Task: estimate the r2SCAN+SOC result for the Hf5 N2 Zr2 (010) surface in C2/m (6.6 Å thick) (remark: doubtful: it includes the strain energy of another functional's geometry).
Answer: E$_{surf}$ 1.75 J m⁻²

Q: What does r2SCAN+rVV10 give for the N1 Zr2 (101) surface in I4$_{1}$/amd (8.1 Å thick)?
A: The work function is 3.15 eV.

Q: What does HSE12s give for ScMg2Cu2 in P-1?
A: The mean atomic volume is 19.0 Å3/atom.

Q: What does r2SCAN+D3(BJ)-ATM give for Na-site Hg in K1 Na2 O4 V1 in I-42m (substituted fraction x = 1/8)?
A: The calculated largest E$_{g}$ near the Fermi energy is 1.765 eV and the calculated HOMO-LUMO energy gap ΔE$_{HL}$ is 0.462 eV.

Q: What does BLYP give for the Mg1 Pd1 Rh1 Sc1 (110) surface in F-43m (6.7 Å thick)?
A: The density of states N(E) averaged over approximately E$_{F}$ ± 0.2 eV is 0.519 states/eV per atom.

Q: What does r2SCAN+rVV10 give for V substituting for Ge in rutile GeO2 in P42/mnm (1 in 8)?
A: The net spin magnetisation per cell is 1 μB and the maximum spin magnetic moment on a single atom is 0.868 μB.

Q: What does PBEsol give for a (11-20) thin film of Au2 Ga2 Sc1 Y1 (film thickness ~9 Å)?
A: The work function is 4.36 eV.

Q: What does LDA give for the (001) surface of PtBiS in P213 (6.3 Å film) (remark: doubtful: it includes the strain energy of another functional's geometry)?
A: The E$_{surf}$ is 0.73 J m⁻².

Task: estimate the HSE06 result for As-site Se (next to 4 Ga) in As3 Ga2 In1 in P31m (substituted fraction x = 1/18).
Answer: calculated largest E$_{g}$ near the Fermi energy 0.466 eV and calculated HOMO-LUMO energy gap ΔE$_{HL}$ 0.000 eV

Q: What does PBEsol give for Co1 Fe1 Mn1 Ni1 in P3m1?
A: The mean atomic volume is 10.2 Å3/atom.

Q: What does LDA give for a freestanding sheet of Ag1 Ge1 S2 Se1 in C2/m (1L)?
A: The work function is 5.34 eV.

Q: What does HSE12s give for Nb3 P4 Ta1 in Cm (remark: doubtful: the average over energy may be far from the value at the Fermi level itself, and can even change the other way)?
A: The density of states N(E) averaged over approximately E$_{F}$ ± 0.4 eV is 0.135 states/eV per atom.

Task: estimate the HSE06 result for a (010) thin film of Be1 S2 Zn1 (t$_{film}$ ≈ 7 Å, surface ∥ parent {110}_cubic, outermost S → Se).
Answer: calculated minimum direct band gap 4.171 eV

Task: estimate the PBEsol result for Ni-site Pd (site 3 of 3) in Fe4 Ni3 Rh1 in Pmma (substituted fraction x = 1/12).
Answer: a-axis length 8.261 Å, b 5.074 Å, c-axis length 4.366 Å, average of the 12 shortest interatomic distances from the doping site 2.589 Å and lattice volume change on a per-atom basis 1.559 %

Task: estimate the PET-OMat-S (machine-learned potential) result for Cr8 Mo1 in I4/mmm.
Answer: mean atomic volume 12.1 Å3/atom

Q: What does r2SCAN give for the (11-20) surface of BaAlSnH in P3m1 (11.4 Å film)?
A: The E$_{vac}$ − E$_{VBM}$ is 3.87 eV.